First-principles data

1. LiBeIrCu(110) slab (F-43m), 5.9 Å film: SevenNet-l3i5 (machine-learned potential) surface energy 1.33 J/m2